When GaSb (F-43m) with Se on 6.25% of the Sb sites (1.1×10²¹ cm⁻³) (periodic array of neutral dopants, at the undoped r2SCAN+rVV10 lattice, site symmetry -43m) is calculated with r²SCAN (remark: not checked against measurements), the average bond length around Se is 2.606 Å, the displacement of the Se atom from its ideal lattice site is 0.00 Å and the mean nearest-neighbour distance at the substitution site in the pristine host is 2.643 Å.